DFT results

1. KCdCO3F [P-6c2], neutral vacant Cd site, 42-atom cell, from the pure elements: r2SCAN ΔE_f 5.78 eV
2. cubic spinel MgV2O4, Cr incorporated on the Mg sublattice, 1 in 4: r2SCAN (remark: not the ground state) spin polarization near the Fermi level 99.32 %, net μ_spin per cell 20 μ_B, largest local magnetic moment (spin contribution) 3.067 μ_B
3. RhPtNi2Ge2 [P4mm]: PBEsol near-Fermi-level density of states (DOS, window half-width ≈ 0.4 eV) 0.505 states/eV per atom
4. Sc4BiTe2Se [P2/m]: PBEsol unit cell dimension a 7.039 Å, b lattice parameter 4.039 Å, c 7.062 Å
5. Rb2Sb2SSe3 [P1], P incorporated on the Se sublattice (site 1 of 3), 1 in 12: HSE06 calculated largest energy gap near the Fermi level 1.261 eV, calculated energy of the lowest unoccupied state relative to the highest occupied state 0.894 eV, net μ_spin per cell 1 μ_B, largest local magnetic moment (spin contribution) 0.305 μ_B
6. Pb7SnS6Se2 [P-1], Bi incorporated on the Pb sublattice (next to 5 S and 1 Se), 1 in 14: SevenNet-0 (machine-learned potential) energy of substitution 0.38 eV
7. LiCu3MnS4 [P-43m], neutral antisite Cu on the Mn sublattice, 36-atom cell: PBEsol (remark: doubtful: the average over energy may be far from the value at the Fermi level itself, and can even change the other way) near-Fermi-level density of states (DOS, window half-width ≈ 0.4 eV) 0.540 states/eV per atom, spin polarization near the Fermi level 47.71 %
8. Cd2Hg2STe3 [Pmm2], neutral antisite Hg on the Cd sublattice (next to 2 S and 2 Te), 32-atom cell, from the pure elements: PBEsol+D3(BJ) (remark: doubtful: it includes the strain energy of another functional's geometry) ΔE_f 0.61 eV
9. Bi3Sb5O14 [P1]: PBEsol+D3 hole conductivity effective mass (directional harmonic mean) 2.250 m_e
10. KCl3 [P-1], (001) surface, 7.6 Å film: mTASK ionisation energy 7.56 eV
11. MgCd4Zn2Te7 [Imm2], neutral antisite Mg on the Zn sublattice (site 1 of 2), 28-atom cell, from the pure elements: HSE06 ΔE_f -0.87 eV
12. Li2CdSiSe4 [I-42m]: LDA elastic tensor component C44 16.87 GPa, Poisson's ratio (Hill) 0.338, speed of sound (longitudinal, polycrystalline) 3.854 km/s, aggregate shear-wave velocity V_S 1.907 km/s, Debye temperature (elastic) 225.1 K
13. MgTiNi4 [F-43m], Au incorporated on the Ni sublattice, 1 in 16: r2SCAN unit cell dimension a 6.739 Å, mean distance between the dopant and its 6 nearest neighbours 2.487 Å, lattice volume change on a per-atom basis 3.087 %
14. TiTaNb2N4 [P4mm]: HSE06 calculated bandgap 0.00 eV
15. TlNO2 [P3121], (10-10) surface, 11.1 Å film: LDA (remark: doubtful: it includes the strain energy of another functional's geometry) γ_surf 0.23 J/m^2
16. CaPtAl [Pbcm], (010) surface, 11.3 Å film: HSE06 (remark: doubtful: it includes the strain energy of another functional's geometry) γ_surf 1.35 J/m^2
17. Ti2Cr2Al7Ga5 [I-42m]: TM total magnetic moment per atom 0.25 μ_B/atom
18. Hf9In2Al [P4/mmm]: r2SCAN+SOC near-Fermi-level density of states (DOS, window half-width ≈ 0.4 eV) 0.809 states/eV per atom
19. CuInSn [F-43m], (110) surface, 4.5 Å film: r2SCAN calculated bandgap 0.00 eV
20. HfZrN [P3m1], O incorporated on the N sublattice, 1 in 9: r2SCAN energy of substitution -1.61 eV
21. GeCu2O4 [C2/c], Cr incorporated on the Ge sublattice, 1 in 4: MGGAC net μ_spin per cell 2.003 μ_B, largest local magnetic moment (spin contribution) 1.801 μ_B
22. FrCu3S2 [P-3m1]: r2SCAN unit cell dimension a 5.342 Å, c 6.879 Å
23. In3Sn [Pm-3m], (111) surface, 5.4 Å film: r2SCAN mean nearest-neighbour distance 3.246 Å, extent of the slab's atomic coordinates along the surface normal 2.970 Å, shortest interatomic contact 3.210 Å
24. HoNiGe2 [Cmcm], (001) surface, 4.1 Å film: PBEsol mean nearest-neighbour distance 2.499 Å, extent of the slab's atomic coordinates along the surface normal 2.242 Å, shortest interatomic contact 2.338 Å